DFT results

## SiBCN glass (H atomic fraction 8%, model stoichiometry Si28B24N54C8H10), reaction B-N + H2O → B-OH + H-N of one molecule with one B-N bond, at one 1.51 Å bond picked as typical, with the attacked B bonded to 2 N and 1 C, and the leaving N to 1 B and 2 Si at angles of 124° and 140° to the bond
rev-vdW-DF2 on r2SCAN+rVV10 geometries results
remark: the same calculation in r2SCAN+rVV10 missed its lab check on reaction energies; the glass is a bond-switching model; this glass's gap and easiest reactions may be those of defects
reaction energy (from the free gas and the empty glass, negative if favourable): -0.25 eV

## W (110), bare, reaction Ru(dmbd)(CO)3 → C9H9O3Ru* + H* (by C-H scission; Ru(dmbd)(CO)3 = tricarbonyl(2,3-dimethylbutadiene)ruthenium), 1.13 nm² cell
optB88-vdW//r2SCAN+rVV10 results
remark: not checked against measurements
reaction energy (from the separated reactants to the adsorbed products): -4.66 eV

## O2* → 2 O* on Cl-precovered Rh(111) (4.0 Cl/nm²), 1.01 nm² cell
r2SCAN+rVV10//rev-vdW-DF2 results
remark: not checked against measurements; the slab's lower magnetic state isn't used
reaction energy (each species adsorbed separately): -2.36 eV

## amorphous Al2O3 with 7.2 OH per nm², reaction MoOF4 → MoOF3* + F* at a full inhibitor layer of (dimethylamino)trimethylsilane (bound by SiMe3(NMe2) + H* → SiC3H9* + C2H7N; 2.7 per nm²), 1.11 nm² cell
rev-vdW-DF2//r2SCAN+rVV10 results
remark: not checked against measurements; one patch of a glass that a learned potential made; the slab has a lower form
reaction energy (from the separated reactants to the adsorbed products): 0.04 eV

## bond scission of adsorbed Nb(CO)4 that gives Nb(CO)3* and CO* on the Si-terminated (10-12) surface of NbSi2
optB88-vdW//rev-vdW-DF2 results
remark: this method puts whole depositions too far uphill; the surface itself rearranges
reaction energy (each species adsorbed separately): -0.33 eV

## decomposition of adsorbed cyclo[CH2CH2CHCHCH] to adsorbed cyclopentadiene and adsorbed H on Cu(111)
r2SCAN+rVV10//rev-vdW-DF2 results
remark: not checked against measurements
reaction energy (each species adsorbed separately): -0.02 eV

## the reaction Mo(CH3C(O)CC(CH3)O)(acac)2* → Mo(acac)2* + CH3C(O)CC(CH3)O* on Mo(110), acac: acetylacetonate
optB88-vdW//rev-vdW-DF2 results
remark: this method puts whole depositions too far uphill
reaction energy (each species adsorbed separately): -1.18 eV

## the reaction cyclo[C(C(C)(CH3))CCC(CH2)CHCH]* → cyclo[C(C(C)(CH3))CCC(CH)CHCH]* + H* on Ru(0001)
RPBE//rev-vdW-DF2 results
remark: not checked against measurements
reaction energy (each species adsorbed separately): 0.44 eV